Calculated properties

| Formula | Symmetry | Case | Theory | Remark | Result | measured |
|---|---|---|---|---|---|---|
| aluminium monoxycarbide | R3m | - | r²SCAN+D3(BJ) | - | calculated band gap 0.00 eV | - |
| stannic oxide | P3$_{2}$21 | (0001) facet, thickness t = 6.4 Å | DFT-PBE | - | ionization potential 8.02 eV | SnO2 (P42/mnm): ionisation energy = 8.6 eV |
| Ti | P6/mmm | (0001) surface, 7.5 Å film | DFT-PBE | doubtful: it includes the strain energy of another functional's geometry | surface energy 2.51 J/m² | Ti (P63/mmc): mean surface energy = 1.7 J/m² |
| Mg$_{2}$CdZnO$_{4}$ | P4/mmm | neutral Cd on the Zn site, 32-atom supercell, referenced to the pure elements | DFT-PBEsol | - | defect formation energy 0.58 eV | - |
| ZrPtSi$_{2}$ | Pmn2$_{1}$ | (100) facet, thickness t = 8.1 Å | PET-MAD-S 1.6 (machine-learned potential) | - | surface energy 1.47 J/m² | - |
| Hf$_{3}$Zr$_{2}$N$_{5}$ | C2/m | - | DFT-PBE | - | density of states within about 0.4 eV of the Fermi level 0.316 states/eV per atom | - |
| BaHfO2 | R3m | - | DFT-PBE | - | energy of formation -2.29 eV per atom | - |
| Rb$_{2}$NiTe$_{2}$ | Immm | (010) facet, thickness t = 8.2 Å | DFT-PBE | - | calculated smallest direct gap 0.791 eV | - |
| karrooite (MgTi2O5) | Cmcm | (001) surface, 5.0 Å film | WC | - | electron affinity 3.12 eV | - |
| SrCuSb | P6$_{3}$/mmc | neutral Sr monovacancy, 24-atom supercell, referenced to the pure elements | DFT (LDA) | doubtful: it includes the strain energy of another functional's geometry | defect formation energy 4.29 eV | - |
| Zn$_{3}$Sb$_{2}$P$_{4}$ | P-43m | - | RPBE | - | density of states within about 0.4 eV of the Fermi level 0.215 states/eV per atom | - |
| VSSe | P6$_{3}$mc | two-dimensional (2D) nanosheet, layer count 4 | PBE+D3(BJ) | doubtful | work function 5.85 eV | - |